DFT results

Task: estimate the r2SCAN with HSE06's shift result for non-crystalline Si–Mg–Al–O (19.5 at.% Si, 14 at.% Mg, 5.4 at.% Al and 61.1 at.% O) (remark: a learned potential made the glass).
Answer: calculated Tauc gap 5.96 eV and refractive index at 633 nm 1.568

Task: estimate the r2SCAN with HSE06's shift result for amorphous Ti49Ge34Al17 oxide (remark: a learned potential made the glass).
Answer: calculated Tauc gap 4.35 eV and refractive index at 633 nm 2.018

Task: estimate the r2SCAN with HSE06's shift result for non-crystalline Si–Y–B–Al–O (19.5 at.% Si, 9 at.% Y, 4.7 at.% B, 2.9 at.% Al and 63.9 at.% O) (remark: a learned potential made the glass).
Answer: calculated Tauc gap 6.52 eV and refractive index at 633 nm 1.634

Task: estimate the r2SCAN with HSE06's shift result for non-crystalline GeSbS (atomic ratio Ge:Sb:S = 47:23:30) (remark: a learned potential made the glass; this method failed a lab check: Tauc gap, between like materials).
Answer: calculated Tauc gap 0.398 eV